Q: What does rev-vdW-DF2 give for NH2NH adsorbed on Mo(110) precovered with 1.7 (CH3)3CN per nm² (1.75 nm² cell)?
A: The shortest adsorbate-to-substrate N–Mo bond distance is 2.15 angstrom, the adsorbate N–H bond length is 1.03 angstrom and the d(N–N) in the adsorbate is 1.46 angstrom.